When Al(CH3)2* on Al-terminated Ni2Al3(10-11) is calculated with r²SCAN+rVV10//rev-vdW-DF2 (remark: the same calculation in rev-vdW-DF2 missed its lab check), the formation energy, ΔE_form, using solid Al, CH4 gas and H2 gas as references is 0.41 eV.
We ran HISS on As on Ga's site near the interface of pseudomorphic In0.5Ga0.5As on InP(001) (5.2 Å into the In0.5Ga0.5As from interface 1, at a site bonded to 4 As) (remark: one site in one model; the same calculation in HSE06 missed its lab check) and found that its U_eff (q = +1) is 0.32 eV.
We ran r²SCAN on one impact of a neutral 25 eV Kr atom on monolayer hexagonal BN (h-BN), freestanding (incident along the normal, aimed at a point 0.1 Å from the highest B atom, on a line that passes 0.10 Å from B at the top and 1.38 Å from N at the top, slab at 0 K, at the moment of the greatest force on the projectile) (remark: not checked against measurements; one trajectory, not a mean) and found that its system potential energy measured from that of the unperturbed target and the free projectile is 9.91 eV.
We ran LAK on r²SCAN geometries on GaAlAs2 (P-4m2) with Te on 6.25% of the As sites (1.4×10²¹ cm⁻³) (ordered alloy, periodic array of neutral dopants, at the undoped r2SCAN lattice, no spin-orbit coupling) (remark: not checked against measurements) and found that its impurity potential seen by electrons 0.00 eV from E_C at a crystal momentum transfer of 1.11 Å⁻¹ (rms matrix element × V_cell) is 14 eV Å³.
When the B2H6/β-Si3N4(0001) adsorption system, bare surface (molecular adsorption, coverage 0.67 nm⁻²) is calculated with r²SCAN+rVV10 (remark: not checked against measurements; the surface is metastable, as it has a lower form; at best metastable, as a reacted form is lower in r2SCAN+rVV10), the adsorption energy (negative if bound) is -0.83 eV.
We ran r²SCAN on an O atom (bonded to 3 Ga; 3.58 Å from the defect) at an O vacancy holding one H (charge -1; as H on metal; the missing O was bonded to 1 In and 2 Ga; nearest metals Ga at 1.7 Å, In at 1.9 Å, Ga at 2.1 Å, Ga at 3.1 Å and Ga at 3.6 Å) in amorphous In-Ga oxide (In:Ga = 1:5) (remark: not checked against measurements; a learned potential made the glass; metals trap two of the electrons, and in HSE06 such forms are almost never as stable as charge +1; without the cell's charged background, about 0.2 eV higher per unit of positive charge; with the core hole its sign may differ) and found that its O 1s binding energy shift in the initial-state approximation, relative to the O mean in the pristine film is 0.54 eV and its initial-state ΔBE(O 1s) vs. the same atom without the defect is -0.09 eV.
We ran r²SCAN+rVV10 on the reaction O-Ti(OMe)3* + H2O → O-Ti(OH)(OMe)2* + MeOH (co-reactant's ligand exchange; following O-H* + Ti(OMe)4 → O-Ti(OMe)3* + MeOH; the grafted Ti is bonded to one O and one OH of the surface) on α-cristobalite SiO2(101) slab with 4.9 single Si–OH groups per square nanometer of surface (1.63 nm² supercell) and found that its lower limit of the transition-state imaginary vibrational frequency is 256 1/cm.
When polar orthorhombic (Pca21) Hf0.5Zr0.5O2 with Tb on 6.25% of the cation sites and compensating vacancies on 1.56% of the O sites (fully relaxed, one Hf15Zr15Tb2O63 SQS, uniform switching through the tetragonal P4_2/nmc structure) is calculated with r²SCAN (remark: not checked against measurements), the barrier height for polarization switching is 49.0 meV per formula unit, the energy difference between the reversed and initial states at fixed dopant positions is 19.4 meV per formula unit and the spontaneous polarization P_s (half the switched charge along c) is 47.1 μC/cm2.
We ran r²SCAN with a full core hole on an O atom (neighbours Zn at 1.92 Å (which has 4 O), Ga at 1.95 Å (4 O), In at 2.19 Å (5 O), In at 2.46 Å (6 O); 2.85 Å from the defect) at an O vacancy (charge 0; the missing O was bonded to 1 In and 2 Ga; nearest metals Ga at 1.6 Å, In at 1.7 Å, Ga at 2.2 Å, Zn at 2.9 Å and In at 3.1 Å) in amorphous multicomponent oxide with In, Ga and Zn cations in a mole ratio of 2:3:1 (smeared by 1 eV, energy axis anchored to the peak position measured for ZnO) (remark: such values missed their lab check; a learned potential made the glass) and found that its oxygen K-edge photoabsorption onset (defined by σ reaching 0.25 Mb) is 532.02 eV, its O K-edge absorption centroid position in the 528–548 eV window is 538.07 eV, its energy of the 1st of 3 peaks in the oxygen K-edge X-ray absorption spectrum is 533.1 eV, its O K-edge NEXAFS peak energy (2nd peak out of 3) is 536.0 eV and its O K-edge XANES peak position (peak 3 of 3) is 538.7 eV.
When a Ga atom (with a share of the trapped electrons; neighbours O at 1.85, 1.91 and 2.02 Å; nearest metal In at 2.67 Å; 1.52 Å from the defect) at an O vacancy (charge 0; the missing O was bonded to 1 In, 1 Ga and 1 Zn; nearest metals Ga at 1.5 Å, In at 1.6 Å, Zn at 2.2 Å, Ga at 3.3 Å and Ga at 3.6 Å) in amorphous multicomponent oxide with In, Ga and Zn cations in a mole ratio of 1:4:1 is calculated with r²SCAN (remark: not checked against measurements; a learned potential made the glass; with the core hole its sign may differ), the Ga 1s binding energy shift in the initial-state approximation, relative to the Ga mean in the pristine film is 0.57 eV and the initial-state ΔBE(Ga 1s) vs. the same atom without the defect is 0.52 eV.
We ran ωB97M-V//ωB97X-D3(BJ) on the gas-phase silylation TaH3Cp2 + SiH4 → TaH2(SiH3)Cp2 + H2 (remark: not checked against measurements) and found that its enthalpy change of the reaction at 298 K is -25.7 kJ mol⁻¹, its ΔG_rxn (100 °C, 1 bar) is -17.3 kJ mol⁻¹, its ΔG_rxn (200 °C, 1 bar) is -15.1 kJ mol⁻¹, its ΔG_rxn (300 °C, 1 bar) is -13.0 kJ mol⁻¹ and its ΔG_rxn (400 °C, 1 bar) is -11.1 kJ mol⁻¹.
We ran rev-vdW-DF2 on the band of the bend of CH bonded to two C and Ru (mixed with the C-C stretch of CH bonded to two C and Ru; C-C stretch of CH2 bonded to two C; the highest in wavenumber of 6 such; one mode per cell) at the reacting site after the step Ru(EtCp)2 → C14H17Ru* + H* (Ru(EtCp)2 dissociates at a C-H bond of an ethyl's CH3) on Ir(111) covered by a quarter monolayer of fcc-hollow O in a (2×2) structure (cell area 1.0 nm²) (remark: such values missed their lab check in r2SCAN+rVV10; the product may have lower forms) and found that its ω_harm is 1440 1/cm.